Computed values

LiNbO3-type zinc metatitanate (space group R3c) (+0.8% uniaxial strain along [1-100]) was studied in r²SCAN (remark: without LO-TO splitting), where its maximum zone-center phonon frequency (no LO-TO splitting) equals 780 cm⁻¹.
Within r²SCAN+rVV10, PdTeSe (space group P21/c) (+0.8% uniaxial strain along [010]) (remark: without LO-TO splitting) is found to have a maximum zone-center phonon frequency (no LO-TO splitting) of 224 cm⁻¹.
Within HSE, Si3C (space group P-3m1) (remark: without LO-TO splitting) is found to have a maximum zone-center phonon frequency (no LO-TO splitting) of 782 cm⁻¹.
Within HSE06+D3(BJ), TiSnPtS6 (titanium tin platinum sulfide) (space group P3m1) is found to have a calculated min. direct gap of 0.972 eV, a polycrystalline shear modulus in the Voigt-Reuss-Hill approximation of 34.55 GPa, a Hill-averaged Young's modulus of 84.89 GPa, an elastic tensor component C11 of 177.2 GPa, an elastic tensor component C12 of 45.84 GPa and an elastic tensor component C13 of 20.71 GPa.
Within HSE, Cu2HgSnTeSe3 (space group Cm) is found to have an orientationally averaged effective hole mass (harmonic average) of 0.132 m0 and a mixing energy relative to Cu2HgSnTe4 and Cu2HgSnSe4 in the I-42m structure of 8.714 meV per atom.
Within rev-vdW-DF2, TaNb2N3 (tantalum niobium nitride) (space group P31m) (on the lattice of TaW2N3) is found to have a near-Fermi-level density of states (DOS, window half-width ≈ 0.4 eV) of 0.340 states/eV per atom.
Within PET-MAD-S 1.6 (machine-learned potential), Sc4InC2S (space group P-6m2) is found to have a formation enthalpy of -1.1 eV/atom.
Ga4In2PSb5 (space group P3m1) was studied in SG4, where its lowest zone-center optical phonon frequency (negative if imaginary) equals 21.95 cm⁻¹.
Within MACE-MPA-0 (machine-learned potential), NbRuSi (space group P4/nmm) (remark: without LO-TO splitting) is found to have a maximum zone-center phonon frequency (no LO-TO splitting) of 359 cm⁻¹.
NaAuI2 (sodium gold iodide) (space group P63/mmc) was studied in PET-OMAD-S (machine-learned potential), where its elastic tensor component C11 equals 6.37 GPa, its elastic tensor component C12 equals 6.22 GPa, its elastic tensor component C13 equals 11.06 GPa, its elastic tensor component C33 equals 41.43 GPa and its elastic tensor component C44 equals -0.08 GPa.
CaCu2Si (calcium copper silicide) (space group P63/mmc) was studied in GGA-PBEsol, where its near-Fermi-level density of states (DOS, window half-width ≈ 0.2 eV) equals 0.362 states/eV per atom, its polycrystalline shear modulus in the Voigt-Reuss-Hill approximation equals 41.66 GPa, its Hill-averaged Young's modulus equals 105.1 GPa, its elastic tensor component C11 equals 191.2 GPa, its elastic tensor component C12 equals 67.76 GPa and its elastic tensor component C13 equals 21.74 GPa.
BeCuGaS3 (beryllium copper gallium sulfide) (space group Cm) was studied in PBEsol+D3(BJ) (remark: doubtful), where its orientationally averaged effective hole mass (harmonic average) equals 1.013 m0.
Mo3N (molybdenum nitride) (space group R-3c) was studied in r²SCAN, where its D_calc equals 9.540 g/cm³, its mean nearest-neighbour distance equals 2.073 angstrom, its lattice constant a equals 5.070 angstrom, its unit cell dimension c equals 14.16 angstrom and its mean distance d_avg of the 2 nearest atoms from the Mo site equals 2.073 angstrom.
Within MS2, the Hf-Au compound HfAu (space group P4/nmm) (on the lattice of TaAu) (remark: doubtful) is found to have a ⟨v_F⟩ of 4.025 10⁵ m/s.
Pd3Ag (space group Cmmm) was studied in HSE, where its calculated energy band gap equals 0.0 eV.
the Cr-Mo-Ru compound CrMo3Ru2 (space group R-3m) (+2.4% biaxial strain in the (11-20) plane) was studied in AM05, where its near-Fermi-level density of states (DOS, window half-width ≈ 0.2 eV) equals 0.742 states/eV per atom, its total energy per atom referenced to zero strain equals 23.26 meV per atom and its mean in-plane normal stress in the tension-positive convention equals 10.63 GPa.
Within GGA-PBEsol, the Hf-Mo compound Hf2Mo (space group I4/mmm) is found to have a bulk resistivity × MFP, basal plane of 6.035 10⁻¹⁶ Ω m² and an out-of-plane (c-axis) ρλ product of 10.08 10⁻¹⁶ Ω m².
Within HSE12, the Cd-Ir compound CdIr3 (space group Imm2) is found to have an atomic volume of 15 Å3/atom.
NiC2N2Se2 (space group C2/m) was studied in r²SCAN+rVV10, where its D_calc equals 3.692 g/cm³, its mean nearest-neighbour distance equals 1.454 angstrom, its lattice constant a equals 10.64 angstrom, its b lattice parameter equals 3.763 angstrom, its unit cell dimension c equals 6.160 angstrom and its β (conventional cell) equals 101.5 deg.
SrGaH5 (space group P21) (on the lattice of BaGaH5) was studied in GGA-PBEsol, where its mean nearest-neighbour distance equals 1.871 angstrom and its mean distance d_avg of the 11 nearest atoms from the Sr site equals 2.707 angstrom.
Within PBEsol+DMFT, MnCdCl2 (manganese cadmium chloride) (space group C2/m) is found to have a calculated energy band gap of 0.0 eV.
Within LDA, tungsten diarsenide (space group P-6m2) is found to have a formation enthalpy of 0.0 eV/atom.
Within HSE06+BSE, SnSi3O8 (space group C2/m) is found to have a refractive index at 589 nm including excitonic effects of 1.852.
Within WC, GeF3 (space group Fm-3m) is found to have an atomic volume of 16 Å3/atom.
Within HSE, InB4P3As2 (space group I-4m2) is found to have a lowest zone-center optical phonon frequency (negative if imaginary) of -62.34 cm⁻¹.
Within HSE, MoRh (space group P-6m2) is found to have a near-Fermi-level density of states (DOS, window half-width ≈ 0.2 eV) of 0.707 states/eV per atom and a ⟨v_F⟩ of 5.854 10⁵ m/s.
Rb2ThAu2Te4 (space group C2/m) was studied in MS0 (remark: doubtful: it relaxed to a cell whose proportions differ from the given one's by over 8%), where its formation enthalpy equals -1.0 eV/atom.
W3MoSi8 (tungsten molybdenum silicide) (space group P4/mmm) was studied in GGA-PBEsol, where its bulk modulus K equals 229 GPa.
Within GGA-PBEsol, Pb4Mg3Se2Te5 (space group R3m) is found to have a calculated energy band gap of 0.6 eV.
NaLi3Cl3Br (space group Pm-3m) was studied in MACE-MPA-0+D3(BJ) (machine-learned potential), where its polycrystalline shear modulus in the Voigt-Reuss-Hill approximation equals 23.17 GPa, its Hill-averaged Young's modulus equals 57.47 GPa, its elastic tensor component C11 equals 70.58 GPa, its elastic tensor component C12 equals 19.97 GPa, its elastic tensor component C44 equals 21.85 GPa and its frequency of the highest optical mode at Γ in the computed cell equals 276.6 cm⁻¹.
BaSnBiTaO6 (space group Cm) was studied in SevenNet-0 (machine-learned potential), where its lowest zone-center optical phonon frequency (negative if imaginary) equals 71.98 cm⁻¹.
TiPtS2Se2 (space group P3m1) (-3% uniaxial strain along [1-100]) was studied in LDA (VWN), where its near-Fermi-level density of states (DOS, window half-width ≈ 0.2 eV) equals 0.195 states/eV per atom.